Calculated properties

[DFT (r2SCAN)] Ca5Al2Sn5 (C2/m, No. 12): CIELAB lightness L* = 79, CIELAB red-green coordinate a* = -1, yellowness (b*) = -2, CIELAB chroma C* = 2
[DFT (r2SCAN)] Ag3Ga (Imm2, No. 44): CIELAB lightness L* = 90, CIELAB red-green coordinate a* = 0.00, yellowness (b*) = -2, CIELAB chroma C* = 2